Computed values

a free-standing (001) film of 2 cation layers cut from polar orthorhombic (Pca21) ZrO2, polar axis c, with 2 H2O taken up on each face per 27 Å² cell; one-shot HSE06 on r2SCAN+rVV10 orbitals and geometries (remark: not checked against measurements; includes the effect of the field from its faces' net charge; it may have no barrier to the lower form; only metastable); slab energy in excess of the bulk crystal and free H₂O at 0 K, divided by the total area of both surfaces: 0.029 J m-2; excess energy over the bulk monoclinic (P21/c) polymorph and free H₂O molecules at 0 K: 86.2 meV per cation
freestanding GaN thin film with (100) surfaces and 8 cation layers derived from the Fm-3m rocksalt structure, 2×2 slab, coverage of 2 HF per 36 Å² on each face; r2SCAN on r2SCAN+rVV10 geometries (remark: not checked against measurements; the film left that phase as it relaxed, and what it became depends on the search); slab energy in excess of the bulk crystal and free HF at 0 K, divided by the total area of both surfaces: -5.418 J m-2; relative energy (bulk P63mc wurtzite plus free HF at 0 K set to zero): 177.5 meV per cation; ΔE per adsorbed HF with respect to the clean film (negative when adsorption is favored): -7.229 eV